Computed values

DFT-r2SCAN predicts that the Zr₃Bi(001) surface (I-4) has a surface energy σ of 1.23 J m-2.
When PuAl3 (P63/mmc) is measured, the formation enthalpy is -35.4 kcal/mol (298 K). DFT-r2SCAN gives 6H-PuAl₃ a ΔEf of -0.38 eV per atom.
the study of a defect (r²SCAN+rVV10, against HSE06's band edges) gives boron on the carbon site (BC) in PbCN₂ (Pnma) an E_form (mid-gap Fermi level, growth conditions favoring the defect) of 2.22 eV.
DFT-r2SCAN gives Sr₂Bi₂O₂Te₃ (C2/m) a V/N of 28.6 Å³/atom.
DFT-r2SCAN predicts that LiHf₂₄Si₁₅ (Imm2) has an elastic shear modulus of 104 GPa and a Young's modulus of 252 GPa.
r²SCAN+rVV10 gives Cd5Se4S (P3m1) a ΔEf of -0.73 eV per atom.
DFT-r2SCAN gives ordered Sc₀.₅Ga₀.₅N (Pna2₁) a bulk modulus B0 of 164 GPa.
r²SCAN+rVV10 predicts that the (010) surface of ZrSnF6 (P2/c) has a surface energy σ of 0.23 J m-2.
DFT-r2SCAN predicts that Sc₂VTe₄ (C2/m) has an elastic shear modulus of 31 GPa and a Young's modulus of 76 GPa.
r²SCANh gives Zn7BeTe8O32 (C2) a calculated electronic band gap of 2.73 eV.
DFT-r2SCAN gives K₂Ba₂Te₂O₉ (P6₃/mmc) a bulk modulus B0 of 67 GPa.
r²SCAN+rVV10 predicts that In₄HfSe₈ (R3m) has a calculated electronic band gap of 0.75 eV.
DFT-r2SCAN gives Zr₃Fe₈Al (R3m) a V/N of 14.3 Å³/atom.
the study of adsorption in HSE06+D4 (starting from r²SCAN+rVV10's structures) predicts that the CsAlTe₃(100) surface (P2₁/c) has an E_ads(H) from HSE06+D4 of 1.03 eV.
r²SCAN+rVV10 gives Hf₃B₃C (Cmcm) a density of 11.97 g cm⁻³, an energy above the convex hull of competing phases of 36 meV per atom, a crystal binding energy relative to isolated atoms of 7.68 eV per atom and a DOS at the Fermi level of 0.25 per eV per atom.
DFT-r2SCAN gives the (112) surface of Pt31RhS32 (Immm) a surface energy σ of 1.25 J m-2.